DFT results

compound, symmetry, theory, ΔHf [eV/atom]
LiBiZrTiO6, Cm, r2SCAN, -2.7